When Sc₂Re₃Al (space group P6₃/mmc, #194) is calculated with r2SCAN, the imaginary part of the interband dielectric function at 0.5 eV is 58, the imaginary part of the interband dielectric function at 0.75 eV is 33, the imaginary part of the interband dielectric function at 1 eV is 25, the imaginary part of the interband dielectric function at 1.25 eV is 27, the imaginary part of the interband dielectric function at 1.5 eV is 24 and the imaginary part of the interband dielectric function at 2 eV is 30.
When YIr₂Sn₂ (space group P4/nmm, #129) is calculated with r2SCAN, the imaginary part of the interband dielectric function at 3 eV is 12 and the imaginary part of the interband dielectric function at 5 eV is 8.1.
We ran r2SCAN on Mn2AlSi (space group I4/mmm) and found that its imaginary part of the interband dielectric function at 0.5 eV is 36, its imaginary part of the interband dielectric function at 0.75 eV is 21, its imaginary part of the interband dielectric function at 1 eV is 23, its imaginary part of the interband dielectric function at 1.25 eV is 25, its imaginary part of the interband dielectric function at 1.5 eV is 23 and its imaginary part of the interband dielectric function at 2 eV is 21.
When CaNi2P2 (space group P4/nmm) is calculated with r2SCAN, the imaginary part of the interband dielectric function at 0.5 eV is 52, the imaginary part of the interband dielectric function at 0.75 eV is 38, the imaginary part of the interband dielectric function at 1 eV is 32, the imaginary part of the interband dielectric function at 1.25 eV is 20, the imaginary part of the interband dielectric function at 1.5 eV is 17 and the imaginary part of the interband dielectric function at 2 eV is 10.